Computed values

When a Sr₆Bi₂AsP(010) slab (No. 14) (outermost layer 2 Sr, subsurface Bi) is calculated with r2SCAN+rVV10, the surface energy per unit area is 0.7 J/m^2.